Calculated properties

According to r²SCAN+rVV10, Ba2MgThSe5 (Cmc21) has a mean energy of the filled selenium 4p states measured from the valence band edge of -1.44 eV.